Computed values

NV⁻ center in 3C-SiC with one side and one back Sn atom under (+2, +2, −1)% strain; VASP (PBE); zero-field splitting D 1559 MHz; isotropic hyperfine coupling of ¹³C at C1 93.7 MHz; anisotropic hyperfine constant b of ¹³C at C1 17.6 MHz